formula; symmetry; system; theory; remark; result
Sn2MgPbSeS3; Cm; -; DFT (LDA); -; hole eff. mass (directional harmonic avg.) 0.178 mₑ
C8H6N2O2S4; P-1; P = 1.5 GPa; r2SCAN+D3(BJ); -; hole eff. mass (directional harmonic avg.) 0.613 mₑ
ordered Sn0.5Ge0.5O2; Cm; -; DFT (PBEsol); doubtful: two programs disagree under PBEsol; hole eff. mass (directional harmonic avg.) 6.614 mₑ
ordered AlP0.25As0.25Sb0.5; Cm; +1.5% uniaxial strain parallel to [001]; DFT (PBEsol); doubtful; hole eff. mass (directional harmonic avg.) 0.217 mₑ
C6H3Cl3; C2/c; -1.6% biaxial strain in the (001) plane; r2SCAN+D3(BJ); -; "hole eff. mass (directional harmonic avg.) 1.853 mₑ; strain energy 0.586 meV atom⁻¹; average in-plane normal stress (+ tensile, − compressive) -0.356 GPa"
C8H10N2; P21/c; P = 6 GPa; rVV10; doubtful: the cell isn't fully relaxed; hole eff. mass (directional harmonic avg.) 1.322 mₑ
Ba2La2ZnW2O12; R-3; -; OFR2; -; hole eff. mass (directional harmonic avg.) 2.620 mₑ
cubic NbNaO3; -; P = 2 GPa; hybrid DFT (HSE06); doubtful; hole eff. mass (directional harmonic avg.) 1.480 mₑ
Na2SiMoN4; I-4; -; DFT (LDA); doubtful; hole eff. mass (directional harmonic avg.) 1.573 mₑ
monoclinic benzene (C6H6); P21/c; -; r2SCAN+D3(BJ); doubtful; hole eff. mass (directional harmonic avg.) 2.536 mₑ
ordered Mg0.4Cd0.4Zn0.2O; Cm; -; DFT (PBEsol); doubtful; hole eff. mass (directional harmonic avg.) 0.624 mₑ
CdAg2SiSe2Te2; Cm; -; DFT (PBEsol); doubtful: the gap is so narrow that the bands may be inverted; hole eff. mass (directional harmonic avg.) 0.170 mₑ
CdTlSbBr6; P312; -; DFT (r2SCAN); -; "hole eff. mass (directional harmonic avg.) 1.719 mₑ; G_VRH 5.48 GPa; modulus of elasticity (Hill average) 14.80 GPa; elastic stiffness c11 31.00 GPa; elastic stiffness c12 18.29 GPa"
SnAsSe; Pnna; in the GeAsSe lattice; rev-vdW-DF2; -; hole eff. mass (directional harmonic avg.) 0.513 mₑ
ordered Hg0.5Zn0.5S0.75Se0.25; R3m; -; DFT (r2SCAN); -; hole eff. mass (directional harmonic avg.) 0.216 mₑ
NbBi3O7; C2221; +2.4% biaxial (010) strain at constant perpendicular cell length; DFT (r2SCAN); -; "hole eff. mass (directional harmonic avg.) 1.329 mₑ; strain energy 13.77 meV atom⁻¹; average in-plane normal stress (+ tensile, − compressive) 6.251 GPa"